DFT results

## Mg3GeO (Pm-3m)
HSE06 results
computed band gap: 0.00 eV

## GaHgRbF₆ (No. 149)
N12 results
mean electron effective mass: 0.86 m_e